Computed values

We ran HSE06 on r²SCAN geometries on a Zn atom (bonded to 4 O; 3.88 Å from the defect) at an O vacancy with one H 2.8 Å away (charge -1; as H on metal; the missing O was bonded to 1 In, 1 Ga and 2 Zn; the metals nearest to the vacant site are Ga at 1.5 Å, In at 1.8 Å, Zn at 2.7 Å, Zn at 2.9 Å and Zn at 3.0 Å) in amorphous InGaZnO_x (In/Ga/Zn molar ratio 3/1/2) (remark: such values missed their lab check; a learned potential made the glass; it may ionize in a larger cell; metals trap two of the electrons, and in HSE06 such forms are almost never as stable as charge +1) and found that its C_Q(⁶⁷Zn) is 15.5 MHz.
When an O atom (bonded to 1 In and 2 Ga; 3.22 Å from the defect) at interstitial H (charge -1; as a hydroxyl; nearest metals Ga at 2.5 Å, Ga at 2.6 Å, In at 2.7 Å, In at 3.2 Å and Ga at 3.2 Å) in a-In-Ga-O (cation ratio In:Ga = 1:2) is calculated with r²SCAN (remark: not checked against measurements; a learned potential made the glass; metals trap two of the electrons, and in HSE06 such forms are almost never as stable as charge +1; without the cell's charged background, about 0.2 eV higher per unit of positive charge; with the core hole its sign may differ), the O 1s XPS binding energy shift (initial-state approximation) referenced to the mean of all O sites in the defect-free film is -0.29 eV and the O 1s binding energy shift in the initial-state approximation, relative to the same atom without the defect is 0.05 eV.
When a surface Hf atom (bonded to 4 O, and to N of the adsorbate; 1.0 Å below the adsorbate-free surface's top heavy atom) beside reacted SiH(NMe2)3 (split into C4H13N2Si (on Hf and O) and C2H6N (on Hf)) on clean m-HfO2(001) (θ = 0.95 nm⁻²) is calculated with r²SCAN on r²SCAN+rVV10 geometries (remark: the surface is metastable, as it has a lower form; other products may be lower), the ground-state QTAIM charge of Hf is 2.53 e and the Bader atomic charge q(Hf) in the core-hole final state, hole charge counted is 2.62 e.
When a Ga atom (bonded to 5 O; 2.38 Å from the defect) (the lower in coupling of 2 such) at interstitial H (charge +1; as a hydroxyl; nearest metals Ga at 2.4 Å, Ga at 2.4 Å, Zn at 2.4 Å, Ga at 2.8 Å and Zn at 3.1 Å) in amorphous In-Ga-Zn oxide (In:Ga:Zn = 1:4:1) is calculated with r²SCAN (remark: such values missed their lab check; a learned potential made the glass), the NQCC C_Q for Ga-71 is -8.5 MHz and the EFG asymmetry parameter η is 0.86.
When an N-vacancy–2H complex near the interface of a Si3N4 overlayer on Si(001) (0.3 angstroms inside the Si3N4 (amorphous) from interface 1) is calculated with HSE06 (remark: one site in one model; a nearby site is lower; a lower state of another sort isn't counted; not checked against measurements), the binding energy (positive if bound) relative to 2 separate atoms of interstitial H 4.3 Å into the amorphous Si3N4 (Fermi level at the VBM of Si) is 2.56 eV.
We ran r²SCAN on an O atom (bonded to 2 In and 1 Zn; to 2 In, 1 Ga and 1 Zn without the defect; 2.95 Å from the defect) at an O vacancy with one H 2.1 Å away (charge -1; as H on metal; the missing O was bonded to 2 In, 1 Ga and 1 Zn; the metals nearest to the vacant site are In at 1.3 Å, In at 2.1 Å, Ga at 2.3 Å, Zn at 2.7 Å and Ga at 3.4 Å) in amorphous InGaZnO4 (cooled at 3 K/ps) (remark: not checked against measurements; a learned potential made the glass; metals trap two of the electrons, and in HSE06 such forms are almost never as stable as charge +1; without the cell's charged background, about 0.2 eV higher per unit of positive charge; with the core hole its sign may differ) and found that its O 1s XPS binding energy shift (initial-state approximation) referenced to the mean of all O sites in the defect-free film is -0.90 eV and its O 1s binding energy shift in the initial-state approximation, relative to the same atom without the defect is -0.39 eV.
When an individual S atom on the (0001) surface of Zr is calculated with PBEsol, the minimum adatom–Zr distance in the ground-state adsorption geometry is 2.49 Å, the perpendicular height over the clean surface's highest atom, in the most favorable site is 1.53 Å, the unsigned Hirshfeld spin moment of the adatom in its ground-state adsorption site is 0.00 Bohr magnetons and the hcp−fcc hollow-site energy difference is 0.049 eV.
When V_In close to the interface of Al2O3 and In-terminated InP(001) (6.5 Å into the InP from interface 1, the upper cation-terminated (001) face of InP against Al2O3, at a site bonded to 4 P, Fermi level at the VBM of InP, against tetragonal In) is calculated with r²SCAN (remark: one site in one model; not checked against measurements), the formation energy of the defect with charge q = -2 is 5.32 eV and the formation energy of the defect with charge q = -3 is 6.11 eV.
When monolayer PbGeS2 in the SnS structure, Ge and S on top, Pb and S at the bottom (polar input structure, geometry optimized) is calculated with r²SCAN (remark: not checked against measurements), the valence band maximum with respect to the top-surface vacuum level is -5.550 eV and the conduction-band minimum (CBM) measured from the upper-surface vacuum level is -3.955 eV.
We ran PBEsol on polar orthorhombic (Pca21) ZrO2 with Mg on 6.25% of the cation sites and Nb on 12.5% of the cation sites (stress-free, one quasi-random Zr26Nb4Mg2O64 cell, single domain, axis 1 the long one and 3 along the polarization as counted from fluorite) (remark: not checked against measurements) and found that its piezoelectric strain constant d33 is -2.3 pm/V, its piezoelectric strain constant d31 is -4.8 pm/V, its piezoelectric strain constant d32 is -3.1 pm/V, its piezoelectric strain constant d15 is -4.0 pm/V, its piezoelectric strain constant d24 is 11.2 pm/V and its substrate-clamped piezoelectric response d33,f along c is -4.64 pm/V.
We ran HSE06 on r²SCAN geometries on an O atom (bonded to 2 In and 1 Ga; 2.90 Å from the defect) at an O vacancy holding one H (charge +1; as H on metal; the missing O was bonded to 1 In and 2 Ga; nearest metals Ga at 1.9 Å, In at 2.3 Å, Ga at 2.8 Å, In at 3.5 Å and In at 3.6 Å) in a-In-Ga-O (cation ratio In:Ga = 1:1) (remark: such values missed their lab check; a learned potential made the glass) and found that its nuclear quadrupole coupling constant C_Q of ¹⁷O is 3.16 MHz.
When interstitial-type O defect near the boundary of non-crystalline HfO2 on non-crystalline InGa3Zn2O8 (site in a-HfO2 at 0.7 Å from interface no. 1, bound to 1 O in the +2 state and to 2 Hf plus 2 Zn in the -2 state) is calculated with TASK (remark: one site in one model; the glass itself may hold the carrier; includes a wider rearrangement of the stack; not converged with the cell's size; the same calculation in HSE06 missed its lab check), the E(0/-2) − EV, with EV of amorphous InGa3Zn2O8 is 0.97 eV.
We ran RPBE//rev-vdW-DF2 on loss of one H atom from adsorbed CH3CH2CH3 to the surface, forming CH3CH2CH2* and H*, on Al-terminated Ni2Al3(10-11) (remark: not checked against measurements) and found that its ΔEr (each adsorbed species calculated separately) is -0.28 eV.
When the H interstitial near the SiO2/Si(001) interface (model 2) (0.1 Å into Si from interface 1, q=+1 bonding 2 Si, q=-1 bonding 1 Si, EF at VBM(Si), H2 molecule reservoir) is calculated with r²SCAN (remark: one site in one model; includes a wider rearrangement of the stack; its rebonding leaves an atom further out short of a bond; not checked against measurements), the formation energy of the defect with charge q = 0 is 1.24 eV and the formation energy of the defect with charge q = -1 is 1.68 eV.
When a C atom (bonded to 2 H, C and Al; C-C 1.53 Å, C-Al 2.00 Å) of intact adsorbed AlEt3 on OH/NH-terminated β-Si3N4(0001) with 6.0 OH nm⁻² and 6.0 NH nm⁻² (θ = 0.67 nm⁻²) is calculated with HSE06 ΔSCF on r²SCAN+rVV10 geometries (remark: its lab check passed, but had no case like this; the surface is metastable, as it has a lower form), the C 1s binding energy (referenced to the vacuum level of the adsorbate-free surface, calibrated to one measured line) is 288.66 eV.
When a Ga atom (bonded to 4 O; 3.18 Å from the defect) at an O vacancy holding one H (charge -1; as H on metal; the missing O was bonded to 1 In and 2 Ga; nearest metals Ga at 1.4 Å, Ga at 1.6 Å, In at 2.4 Å, Ga at 2.9 Å and Ga at 3.4 Å) in amorphous In-Ga oxide (In:Ga = 1:5) is calculated with r²SCAN (remark: not checked against measurements; a learned potential made the glass; metals trap two of the electrons, and in HSE06 such forms are almost never as stable as charge +1; without the cell's charged background, about 0.2 eV higher per unit of positive charge; with the core hole its sign may differ), the Ga 1s XPS binding energy shift (initial-state approximation) referenced to the mean of all Ga sites in the defect-free film is -0.86 eV and the Ga 1s binding energy shift in the initial-state approximation, relative to the same atom without the defect is -0.14 eV.